Y₃Sc₃RhPbSi in P-6, biaxially strained by -3.6% in the (0001) plane by WC (remark: doubtful: the average over energy may be far from the value at the Fermi level itself, and can even change the other way) => density of states within about 0.2 eV of the Fermi level 1.048 states/eV per atom
Ag₂CuAu₂ in I4mm, lattice parameters set to Ag₂CuIn₂ values by vdW-DF3-opt1 => density of states within about 0.2 eV of the Fermi level 0.326 states/eV per atom
Mo2RhAl in P4/mmm by OFR2 => density of states within about 0.2 eV of the Fermi level 0.633 states/eV per atom, mean Fermi velocity 2.812 10⁵ m/s
Cu2Al in Immm by OFR2 => density of states within about 0.2 eV of the Fermi level 0.239 states/eV per atom, mean Fermi velocity 10.35 10⁵ m/s
SnSTe in R-3m by LAK => density of states within about 0.2 eV of the Fermi level 0.209 states/eV per atom
Cd₂LaPt in Cmcm by PBEsol => density of states within about 0.2 eV of the Fermi level 0.417 states/eV per atom
Ta₂VW₃ in P4/mmm by r2SCAN+SOC => density of states within about 0.2 eV of the Fermi level 0.794 states/eV per atom
A15 V₃Co, -3% strain along [001], no Poisson relaxation by r2SCAN => density of states within about 0.2 eV of the Fermi level 0.644 states/eV per atom, energy relative to the unstrained cell 16.27 meV/atom, uniaxial stress, positive in tension -14.61 GPa
SnTi₂Se₆ in C2/m by rev-vdW-DF2 => density of states within about 0.2 eV of the Fermi level 0.344 states/eV per atom
Pt₇AuSn in Imm2 by WC => density of states within about 0.2 eV of the Fermi level 0.904 states/eV per atom
RuPd₅ in C2/m, under uniaxial strain of +1.6% in the [100] direction by LDA => density of states within about 0.2 eV of the Fermi level 1.664 states/eV per atom
IrAg2Ni in I4/mmm, on the lattice of IrCo2Ni by r2SCAN => density of states within about 0.2 eV of the Fermi level 1.077 states/eV per atom, mean Fermi velocity 2.758 10⁵ m/s, spin polarisation near the Fermi level -34.51 %, largest spin moment on one atom 0.305 μB